Simulation summary

r²SCAN+rVV10 gives GdTlPo2 (space group #166) an electron effective mass m* of 1.00 m₀.

HSE06 predicts that Gd2(C3H2O6)3·6H2O (space group #155) has a calculated bandgap energy of 5.83 eV.

HSE06 gives Sr2EuReO6 (space group #14) a calculated smallest direct band-gap energy Eg,dir of 0.63 eV.

r²SCAN+U gives GaVO3 (space group #62) an electron effective mass me* along the b direction of 1.4 m₀, an electron effective mass along [001] of 1.6 m₀ and an electron m* (∥ a) of 7.4 m₀.